First-principles data

compound & symmetry & case & functional & result \\
\hline
YTiNb2Ge2 & P4mm & on the lattice of YScNb2Ge2 & HSEsol & DOS within ~0.2 eV of E_F 0.617 states/eV per atom \\
HfTeHBr & R3m & - & MACE-MPA-0+D3(BJ) (machine-learned potential) & elastic constant C44 19.08 GPa; Hill-averaged Poisson ratio 0.258 \\